At the r2SCAN+rVV10 level, AuSbSe₂ (space group R3̄m) shows a computed hydrostatic deformation potential of the lowest direct gap (dE/d ln V) of 1.73 eV and an incompressibility K of 33.6 GPa. When GeO (amorphous) is measured, the refractive index is 1.78. According to r2SCAN+rVV10 shifted to the HSE06 gap, GeO (space group Pbcm) has a static index of refraction (electronic only) of 2.32, an electronic dielectric constant of 5.37, a n at 589 nm of 2.43, a birefringence in the long-wavelength limit of 0.183, a birefringence Δn at 589 nm of 0.211 and an Abbe coefficient of 15. According to r2SCAN+rVV10, PtRhAc₄Br₂ (space group P2/m) has a computed band gap of 0.0 eV. According to HSE06 hybrid DFT, Ru₂SrBaO₈ (space group R3̄) has a computed band gap of 2.6 eV.